First-principles data

compound  space group  theory  result
Ba₂CuSn₂F₁₄  #15  r2SCAN+U  nearest neighbours (Cu–F) 1.82 Å; nearest neighbours (Sn–F) 1.93 Å; nearest neighbours (Ba–F) 2.57 Å
ScZrPd₆  #123  DFT-r2SCAN  nearest neighbours (Pd–Pd) 2.81 Å; nearest neighbours (Zr–Pd) 2.81 Å; nearest neighbours (Sc–Pd) 2.82 Å
Ni3Ir  Cmmm  DFT-r2SCAN  nearest neighbours (Ni–Ir) 2.54 Å; nearest neighbours (Ni–Ni) 2.54 Å
FeNi2Pd5  Pbam  DFT-r2SCAN  nearest neighbours (Fe–Pd) 2.60 Å; nearest neighbours (Ni–Pd) 2.61 Å
BaTaNbS6  P3  r2SCAN+rVV10  nearest neighbours (Nb–S) 2.41 Å; nearest neighbours (Ta–S) 2.42 Å; nearest neighbours (Ba–S) 3.14 Å
Ca₂InAlF₈  #10  DFT-r2SCAN  nearest neighbours (Al–F) 1.80 Å; nearest neighbours (Ca–F) 2.25 Å; nearest neighbours (In–F) 2.41 Å
BaZr4Te8  R-3m  r2SCAN+rVV10  nearest neighbours (Zr–Te) 2.88 Å; nearest neighbours (Ba–Te) 3.37 Å
LiPtIn₂  #225  DFT-r2SCAN  nearest neighbours (Li–In) 2.83 Å; nearest neighbours (Pt–In) 2.83 Å
Sc₅Te₂  #63  DFT-r2SCAN  nearest neighbours (Sc–Te) 2.91 Å; nearest neighbours (Sc–Sc) 2.96 Å
Gd₃IO₈  #63  DFT-r2SCAN  nearest neighbours (I–O) 1.85 Å; nearest neighbours (Gd–O) 2.24 Å
C₁₁H₁₄ClN₃O₂S  #2  r2SCAN+rVV10  nearest neighbours (C–Cl) 1.73 Å; nearest neighbours (C–S) 1.74 Å
Na₃PaNp₂Te₆  #12  r2SCAN+rVV10  nearest neighbours (Pa–Te) 3.13 Å; nearest neighbours (Np–Te) 3.16 Å; nearest neighbours (Na–Te) 3.20 Å
Y₃Au₇Ge₄  #12  DFT-r2SCAN  nearest neighbours (Au–Ge) 2.51 Å; nearest neighbours (Y–Au) 3.08 Å; nearest neighbours (Y–Ge) 3.08 Å
SrMnNpO₅  #2  r2SCAN+U  nearest neighbours (Mn–O) 1.99 Å; nearest neighbours (Np–O) 2.01 Å; nearest neighbours (Sr–O) 2.52 Å
CaCo₉Si₄  #140  DFT-r2SCAN  nearest neighbours (Co–Co) 2.25 Å; nearest neighbours (Co–Si) 2.29 Å; nearest neighbours (Ca–Co) 3.11 Å
ScZn₁₂  #139  DFT-r2SCAN  nearest neighbours (Zn–Zn) 2.53 Å; nearest neighbours (Sc–Zn) 3.05 Å
Na3Bi2Cl9  P321  r2SCAN+rVV10  nearest neighbours (Na–Cl) 2.58 Å; nearest neighbours (Bi–Cl) 2.60 Å
Pd₈As  #139  DFT-r2SCAN  nearest neighbours (Pd–As) 2.72 Å; nearest neighbours (Pd–Pd) 2.72 Å
Fe3SnV2(PO4)6  P1  r2SCAN+U  nearest neighbours (P–O) 1.51 Å; nearest neighbours (Fe–O) 1.92 Å; nearest neighbours (Sn–O) 1.97 Å; nearest neighbours (V–O) 2.08 Å
ytterbium(III) chloride  #136  r2SCAN+rVV10  nearest neighbours (Yb–Cl) 2.59 Å
HfZrCSb  P-3m1  DFT-r2SCAN  nearest neighbours (Hf–C) 2.31 Å; nearest neighbours (Zr–C) 2.33 Å; nearest neighbours (Hf–Sb) 2.98 Å
Zr2Co3Pt3  Pmmm  DFT-r2SCAN  nearest neighbours (Zr–Co) 2.69 Å; nearest neighbours (Co–Pt) 2.71 Å
Ag₅GaAl  #63  DFT-r2SCAN  nearest neighbours (Ag–Ga) 2.50 Å; nearest neighbours (Ag–Al) 2.68 Å
Cu5O2(SeO3)2Cl2  P21/c  r2SCAN+U  nearest neighbours (Se–O) 1.68 Å; nearest neighbours (Cu–O) 1.92 Å; nearest neighbours (Cu–Cl) 2.26 Å